formula & symmetry & case & method & remark & result \\
\hline
Mg2PbCl6 & P-31m, trigonal & - & r2SCAN+rVV10 & - & nearest-neighbour bond length d(Mg–Cl) 2.50 Å; nearest-neighbour bond length d(Pb–Cl) 2.89 Å \\
Co(H2SeO3)2Cl2·2H2O & P21/c, monoclinic & - & r2SCAN+U+rVV10 shifted to the HSE06 gap & - & refractive index at 589 nm normal to the ab plane 1.75; refractive index along the b axis at 589 nm 1.79; refractive index for 589 nm light polarised parallel to the a-axis 1.87 \\
AgCuLaCa & F-43m, cubic & - & DFT-r2SCAN & metallic, and in good metals electrons carry most of the heat & κel at room temperature from the Wiedemann–Franz relation 25 W/(m·K); bulk/shear modulus ratio 2.37; longitudinal wave velocity 3.68 km s⁻¹; shear sound velocity 1.91 km s⁻¹; average speed of sound 2.14 km s⁻¹; Debye characteristic temperature 219 K; κ_min 0.49 W/(m·K) \\
Co2ZnCl6 & C2/c, monoclinic & - & r2SCAN+U+rVV10 & - & mean Co spin magnetic moment including the spin polarization it induces 3 μB \\
SbAs2 & C2/m, monoclinic & 121Sb Mössbauer resonance & r2SCAN+rVV10 & - & δIS (Sb, rel. to InSb) -3.08 mm/s; Sb quadrupole coupling constant 5.78 mm/s; electric field gradient (EFG) Vzz at antimony nuclei -13.2 ×10²¹ V/m²; EFG asymmetry (Sb) 0.70 \\
platinum digermanide & P21/c, monoclinic & - & DFT-r2SCAN & - & imaginary part of the interband dielectric function at 0.5 eV 85; imaginary part of the interband dielectric function at 0.75 eV 53; imaginary part of the interband dielectric function at 1 eV 35; imaginary part of the interband dielectric function at 1.25 eV 23; imaginary part of the interband dielectric function at 1.5 eV 17; imaginary part of the interband dielectric function at 2 eV 14 \\
lanthanum zirconium oxide & C2/m, monoclinic & - & DFT-r2SCAN & - & mean Bader atomic volume of lanthanum 20.3 Å^3; mean Bader atomic volume of zirconium 12.2 Å^3; mean Bader atomic volume of oxygen 19.3 Å^3 \\
LaCuOS & P4/nmm & - & DFT-r2SCAN & - & ⟨q_Bader⟩(La) 2.04 e; ⟨q_Bader⟩(Cu) 0.43 e; ⟨q_Bader⟩(O) -1.33 e; ⟨q_Bader⟩(S) -1.14 e \\
SnV2C & R-3m, rhombohedral & - & DFT-r2SCAN & - & largest magnetic moment from the spin density integrated over an atomic sphere 0.79 μB \\
Ga3Cr & P42/mnm, tetragonal & - & DFT-r2SCAN & - & non-SOC r2SCAN band gap 0.23 eV \\
2H-barium cobaltate & - & - & r2SCAN+U & - & electric field gradient (EFG) Vzz at barium nuclei 11.7 ×10²¹ V/m²; EFG asymmetry (Ba) 0.21; magnitude of the Ba quadrupole coupling constant 67.0 MHz; highest zero-field quadrupole resonance frequency of the Ba nuclei 33.7 MHz; electric field gradient (EFG) Vzz at cobalt nuclei -12.7 ×10²¹ V/m²; EFG asymmetry (Co) 0.94 \\
ZnPdNiHf & I-4m2, tetragonal & - & DFT-r2SCAN & - & Hf 5d PDOS per atom integrated over occupied states 3.3; barycentre of the filled part of the Hf 5d band referenced to the Fermi energy -3.07 eV; Ni 3d PDOS per atom integrated over occupied states 8.9; barycentre of the filled part of the Ni 3d band referenced to the Fermi energy -2.24 eV; Pd 4d PDOS per atom integrated over occupied states 9.2; barycentre of the filled part of the Pd 4d band referenced to the Fermi energy -4.31 eV \\